Calculations on 1L-Ga2S3 (α-In2Se3 type) (at -2% biaxial strain, uniform polarization reversal at fixed lattice, starting with the fourfold metal below and sixfold above, s is the path length over all atoms) with r²SCAN+rVV10 (remark: not checked against measurements) yield a height of the middle anion above the metals' mean at s = 1.92 Å of 0.00 Å.